| Formula | Space group | Case | Theory | Remark | Defect formation energy relative to the lowest-energy Cl site at the Zr-rich limit where a native defect becomes spontaneous [eV] | Defect formation energy relative to the lowest-energy Cl site at the Si-rich limit where a native defect becomes spontaneous [eV] | Relative formation energy of Cl (most stable site = 0) at chemical potentials midway between the two limits [eV] |
|---|---|---|---|---|---|---|---|
| orthorhombic ZrSi<sub>2</sub> | Cmcm, No. 63 | additional atom of chlorine, Si-site kick-out, with the displaced Si kept in the cell | PBEsol | not checked against measurements; a lower pair with a displaced host atom isn't counted; a host atom left its site as it relaxed | 3.62 | 2.01 | 2.71 |